## Sr2MgCd3In2Sn2 (C2)
r2SCAN results
mean density of states in a window of roughly ±0.4 eV centred on EF: 0.237 states/eV per atom
VRH shear modulus G: 26.45 GPa
VRH-averaged elastic modulus E: 66.26 GPa
highest Gamma-point phonon wavenumber of the calculated cell: 221.8 cm^-1
alloy formation enthalpy from the I4mm parent compounds SrMg2InSn and SrCd2InSn: -5.638 meV/atom
ν (Hill average): 0.252

## KLuO2 (#160)
PBEsol results
lowest optical-branch frequency at the BZ center (negative for an imaginary mode): 87.64 cm^-1
ε∞ (isotropic average): 3.723
direction-averaged lattice contribution to the thermal conductivity at 300 K: 10.71 W/m-K
κL perpendicular to c at 300 K: 13.79 W/m-K
lattice contribution to the c-axis thermal conductivity at 300 K: 4.566 W/m-K
mean κ_lat of the monoisotopic crystal at T = 300 K: 10.78 W/m-K

## GaAlNP (#160)
LDA results
E_f: -0.58 eV per atom

## SrCaHf2N4 (P4mm)
PET-OMAD-S (machine-learned potential) results
lowest optical-branch frequency at the BZ center (negative for an imaginary mode): -63.13 cm^-1